Computed values

ordered In0.5Ga0.5S in P3m1, no. 156 by PBE+D3(BJ) => formation energy -0.62 eV/atom
Ru2N in R-3m, no. 166 by GGA-PBEsol => formation energy 0.43 eV/atom
ZnNa6Ge2 in C2/m, no. 12 by PBEsol+D3(BJ) (remark: doubtful: it includes the strain energy of another functional's geometry) => formation energy -0.10 eV/atom
rock-salt lanthanum monotelluride in Fm-3m, no. 225 by GGA-PBE => formation energy -1.59 eV/atom; vs experiment: formation enthalpy -279.2 kJ/mol (298 K, Knudsen effusion mass spectrometry)